Simulation summary

K2NiF4-type Rb2ZnF4; r²SCAN+rVV10; shear modulus 19.9 GPa; Young's modulus 52.9 GPa
Zr3Rh5 (Cmcm, orthorhombic); DFT (r2SCAN); net moment 0.0 μB/atom
WMo3Sb4O4F36 (P1); hybrid DFT (HSE06); calculated least direct gap 5.47 eV
double perovskite Ca2NiWO6(010) slab; r²SCAN+U; adsorption energy of H on an anion -0.07 eV
ZrNbN2 (P63/mmc), (10-11) surface; DFT (r2SCAN); surface energy 1.8 J/m2
wurtz-kesterite Cu2ZnSiSe4; r²SCAN+rVV10; energy of formation -0.5 eV/atom
FeTh5Se4 (C2/m, monoclinic), no spin; DFT (r2SCAN); energy of formation -1.4 eV/atom
Y2HfO5 (Pnma, orthorhombic); hybrid DFT (HSE06); volume 14 Å³/atom